Simulation summary

TaNbGa (space group No. 42) | PBEsol | calculated band gap: 0.00 eV